Computed values

We ran optB88-vdW//rev-vdW-DF2 on the reaction Rh(acac)(cod)* → Rh(acac)* + cod* on Rh(111) precovered with 5.1 H per nm² (1.57 nm² cell, acac: acetylacetonate, cod: 1,5-cyclooctadiene) (remark: the same calculation in rev-vdW-DF2 missed its lab check on clean surfaces' barriers; the clean surface's value is doubtful; only an estimate, as no saddle converged; it binds differently on the clean surface) and found that its change in transition-state energy from the clean surface, with both energies relative to the gas is 0.20 eV.